Within r2SCAN+rVV10, HCl on unpassivated, bare Ru(0001) (coverage 0.99 per nm², intact) (remark: at best metastable, as a reacted form is lower in r2SCAN+rVV10) is found to have a minimum Cl-Ru distance between adsorbate Cl and surface Ru of 2.57 Å and a largest Cl-H bond length change upon adsorption of 0.018 Å.
A complex of Mg at the Al position and a vacant N site (Mg(Al)–Va(N)) in AlN (aluminium nitride) (in its lowest form at each charge) was studied in hybrid DFT (HSE06) (remark: not checked against measurements), where its (+1/0) charge transition level above the VBM at -1.5% hydrostatic volume change equals 1.341 eV, its (+1/0) charge transition level above the VBM at +1.5% hydrostatic volume change equals 1.504 eV, its defect level E(+1/0) − Ev, (001) biaxial strain of -2% equals 1.433 eV, its defect level E(+1/0) − Ev, (001) biaxial strain of +2% equals 1.430 eV, its thermodynamic transition level (+1/0) relative to the valence band maximum, uniaxial stress along [100] giving -1% strain, energetically preferred orientation equals 1.427 eV and its thermodynamic transition level (+1/0) relative to the valence band maximum, uniaxial stress along [100] giving +1% strain, energetically preferred orientation equals 1.427 eV.
Within DFT (r2SCAN), near-interface Ge dangling bond (back bonds: 2 Ge, 1 O) in GeO2 on Ge(001) (0.9 Å into the Ge from interface 1, total charge 0, reaction: Ge-H → bare Ge + H in a nearby bond) (remark: one path at one site in one model; not checked against measurements) is found to have an energy of the final state relative to the initial state of 1.25 eV.
MoO2Cl2 adsorbed on a full inhibitor layer of ethanol (bound by EtOH → C2H5O* + H*; 5.1 per nm²) on bare C54-TiSi2(001) slab (1.57 nm² cell) was studied in transition-state theory on rev-vdW-DF2//r2SCAN+rVV10 (remark: not checked against measurements; it binds more strongly between the inhibitors; rates may be too high at low temperature; the slab has a lower form; with estimated vibrations), where its lg(k_des/s⁻¹), molecular desorption, T = 250 °C equals 12.6.
Within r2SCAN + Boltzmann transport with electron-phonon scattering, orthorhombic C4NiSc3 (space group Immm) (axes a < b < c) (remark: this method missed its lab check on Hall coefficients for a constant mean free path; so anisotropic that a polycrystal's value can lie far from the mean) is found to have a 295 K ordinary Hall coeff. (low field, B along a, − for electrons, + for holes) of 14.1 ×10⁻¹⁰ m³/C, a 295 K ordinary Hall coeff. (low field, B along b, − for electrons, + for holes) of 3.71 ×10⁻¹⁰ m³/C, a normal Hall coefficient at 295 K in a weak magnetic field parallel to c (negative for n-type conduction) of 9.33 ×10⁻¹⁰ m³/C, an orientationally averaged weak-field ordinary Hall coefficient at 295 K of 9.06 ×10⁻¹⁰ m³/C and a μ_Hall (295 K, e-ph scattering only, from direction-averaged quantities) of 26 cm²/Vs.
Within PBE0-D3(BJ)//ωB97X-D3(BJ), the gas-phase dissociation HfCp(NMe2) → HfCp + NMe2 (remark: not checked against measurements) is found to have a bond dissociation energy (BDE) at 0 K of 3.77 eV.
a Ti vacancy in a stack of amorphous HfO2 between TiN(001) electrodes (in the electrode's outer plane at interface 1, at a site bonded to 5 N + 1 O, 8.6×10¹³ per cm²) was studied in DFT (r2SCAN) (remark: one site in one model), where its separation of the closest O–N pair of neighbours across the vacancy equals 2.99 Å.
A Ga atom (with a share of the trapped electrons; neighbours O at 1.86, 1.93 and 1.99 Å; nearest metal Zn at 2.39 Å; 4.5 Å from the defect) at an O vacancy holding one H (charge -1; as H on metal; the missing O was bonded to 1 Ga and 2 Zn; nearest metals Zn at 1.6 Å, Zn at 1.9 Å, Ga at 2.0 Å, Zn at 2.9 Å and Ga at 3.3 Å) in amorphous In-Ga-Zn-O (In:Ga:Zn = 1:1:2) was studied in DFT (r2SCAN) (remark: not checked against measurements; a learned potential made the glass; it may ionize in a larger cell; metals trap two of the electrons, and in HSE06 such forms are almost never as stable as charge +1; without the cell's charged background, about 0.2 eV higher per unit of positive charge; with the core hole its sign may differ), where its initial-state Ga 1s core-level binding energy shift relative to the Ga average in the defect-free film equals -0.18 eV and its Ga 1s binding energy shift in the initial-state approximation, relative to the same atom without the defect equals 0.10 eV.
gaseous Y(NH2)2 (name: diamidoyttrium) was studied in ωB97M-V//ωB97X-D3(BJ) (remark: not checked against measurements), where its VIE equals 5.48 eV, its adiabatic ionisation energy equals 5.41 eV, its EA_v equals 0.69 eV, its AEA equals 0.76 eV and its vertical electron detachment energy of the anion equals 0.75 eV.
Within transition-state theory on r2SCAN+rVV10, the reaction Mo(cht)(CO)3 → Mo(cht)(CO)3* (between the inhibitors; Mo(cht)(CO)3 = tricarbonyl(cycloheptatriene)molybdenum) at a full inhibitor layer of trimethoxy(propyl)silane (bound by Si(nPr)(OMe)3 → SiC5H13O2* + CH2O* + ½ H2; 2.0 per nm²) on clean (110) surface of molybdenum (1.54 nm² cell, gas at 10 Pa) (remark: not checked against measurements; from a constrained structure, not a true saddle; the inhibitors move aside, over an unknown barrier; the top may be a constrained point on the way into the layer; with estimated vibrations) is found to have a kB T² d ln k/dT for the reaction from the adsorbed state at 250 °C of 0.70 eV, a log10 of the frequency factor for reaction of the adsorbed molecule in s⁻¹ at 250 °C of 9.7, a log k (base 10, k in s⁻¹) for the surface reaction from the adsorbed state at 250 °C of 3.0, a log kb (base 10, backward reaction, s⁻¹) at 250 °C of -13.8 and a log10 of the reaction probability per impingement at T = 250 °C of -8.6.
the aqueous cleavage of the Ge-O bond of GeCl(OH)2-OGeH3 (a cluster model of GeO2) by water (3 further explicit waters, in pure water, associative path) was studied in ωB97M-V/C-PCM//B3LYP-D4 (remark: this method missed its lab check; the change with temperature is unreliable), where its log10 of the Eyring rate constant per bond (s⁻¹) in pure water at 80 °C equals 8.2 and its log10 of the Eyring rate constant per bond (s⁻¹) in pure water at 160 °C equals 7.6.
A Hf atom (in Cl3Hf; bonded to 3 Cl, and to 2 N of the surface) of the adsorbed product of the step N-H* + HfCl4 → N-HfCl3* + HCl on NH2- and NH-covered beta-phase Si3N4(10-10) (4.5 and 4.5 per nm², respectively) (coverage 0.76 per nm²) was studied in PBEsol ΔSCF on r2SCAN+rVV10 geometries (remark: not checked against measurements; the product may have lower forms; less sure, as electrons probably drifted into a level that the hole pulls down; less sure for a transition metal in a compound), where its Hf 4f7/2 CLS relative to Hf coordinated to 4 Cl in an isolated HfCl4 molecule equals -3.13 eV.
Ru in place of one W atom 4.4 Å below the W(110) surface was studied in rev-vdW-DF2, where its height of Ru relative to the top atomic plane of the clean surface equals -4.42 Å, its off-center displacement of Ru equals 0.00 Å, its Ru–W nearest-neighbour distance equals 2.76 Å, its QTAIM charge of Ru equals -0.65 e and its maximum relaxation distance of any host atom equals 0.04 Å.
Within r2SCAN ΔSCF on r2SCAN+rVV10 geometries, a C atom (bonded to 2 O and C) of intact adsorbed EtCOOH on pristine iridium (111) substrate (coverage 0.98 per nm²) (remark: its lab check passed, but had no case like this) is found to have a C 1s core-electron binding energy (CEBE) from EF on a scale anchored to one measured line of 287.62 eV.
the homogeneous gas reaction in which AlF3 and Zn(C2H5)2 swap ligands to yield Al(C2H5)F2 and Zn(C2H5)F was studied in r2SCAN-D4//ωB97X-D3(BJ) (remark: not checked against measurements), where its ΔH of reaction at 298 K equals 49.5 kJ mol⁻¹.
Within HSE06 ΔSCF on r2SCAN+rVV10 geometries, a Cl atom (in Cl3Zr; bonded to Zr, and to Hf of the surface; Cl-Zr 2.53 Å, Cl-surface Hf 2.69 Å) of the adsorbed product of the step O-H* + ZrCl4 → O-ZrCl3* + HCl on hydroxyl-covered monoclinic HfO2(-111) with OH densities of 2.3 nm⁻² (terminal) and 2.3 nm⁻² (bridging) (coverage 0.76 per nm²) (remark: not checked against measurements; the product may have lower forms) is found to have a ΔBE(Cl 2p3/2) vs. Cl bonded to Zr in ZrCl4(g) of -2.11 eV.
Within rev-vdW-DF2, the transformation of surface-bound MoO2(NH)Cl2 into surface-bound MoO2(HCl)NCl on the Mo/N-terminated (001) facet of β-phase Mo2N (remark: this method missed its lab check; no saddle was found on the path; the top lies below the separated reactants or products) is found to have an energy barrier of the proposed pathway from the adsorbed reactant of 1.21 eV.
An O atom (of a hydroxyl; neighbours Ga at 1.86 Å (which has 4 O), In at 2.14 Å (5 O); H at 1.038 Å; 1.04 Å from the defect) at interstitial H (charge +1; as a hydroxyl; nearest metals Ga at 2.4 Å, In at 2.7 Å, Ga at 2.8 Å, In at 2.9 Å and In at 3.1 Å) in amorphous In-Ga-O with In:Ga = 1:1 was studied in DFT (r2SCAN) (remark: such values missed their lab check; a learned potential made the glass; includes a lasting rearrangement of the glass), where its ¹⁷O quadrupole coupling C_Q (eQV_zz/h) equals 6.00 MHz and its asymmetry ηQ of the quadrupole coupling tensor equals 0.08.
Hf0.5Zr0.5O2:Zn (3.12 cat%) in the monoclinic P21/c phase with compensating V_O on 1.56% of sites (stress-free, one quasi-random Zr16Hf15ZnO63 cell) was studied in r2SCAN+rVV10 (remark: not checked against measurements), where its short lattice constant of the pseudocubic cell equals 5.116 Å, its middle pseudocubic lattice parameter equals 5.195 Å and its longest pseudocubic axis equals 5.284 Å.
fluorine interstitial (F_i) in low-density amorphous InGaZnO4, density 5.24 g/cc (at a site where it rests at charge -1 as a fluoride ion, with F bonded to Zn at 2.04 Å, In at 2.20 Å, Fermi level at the conduction band minimum, against ½F2) was studied in DD-PBE0 (remark: a learned potential made the glass; not checked against measurements; one site in one model), where its formation energy in charge state -1 equals -3.76 eV.
Within HISS, normal Si-O bond near the interface of a-HfO2 on a-SiO2 (1.3 Å into the amorphous SiO2 from interface 1, total charge 0, reaction: Si-O + H2 → Si-H + H-O) (remark: one path at one site in one model; the products have a lower arrangement; not checked against measurements) is found to have an EFS relative to neutral site + H2(g) of 3.15 eV.
gaseous InF3(py) (name: trifluoro(pyridine)indium) was studied in ωB97X-D3(BJ), where its q_Hirshfeld(In) equals 0.76 e, its net charge on each F atom from Hirshfeld population analysis equals -0.38 e and its Hirshfeld charge on the pyridine ligand equals 0.36 e.
Within r2SCAN-D4//ωB97X-D3(BJ), the gas-phase dissociative ionization e⁻ + GaMe(NMe2)2 → Ga(NMe2)2 + CH3⁺ + 2 e⁻ (remark: not checked against measurements) is found to have a thermodynamic threshold energy at 0 K of 13.13 eV.
An O atom (bonded to 1 Ga and 2 Zn; 2.54 Å from the defect) at interstitial H (charge -1; as H on metal; nearest metals Zn at 1.7 Å, Zn at 1.7 Å, Zn at 2.6 Å, Ga at 2.6 Å and Zn at 3.4 Å) in amorphous Ga-Zn-O with Ga:Zn = 1:2 was studied in DFT (r2SCAN) (remark: such values missed their lab check; a learned potential made the glass; usually not the lowest form at this charge), where its ¹⁷O quadrupole coupling C_Q (eQV_zz/h) equals 5.57 MHz and its asymmetry ηQ of the quadrupole coupling tensor equals 0.17.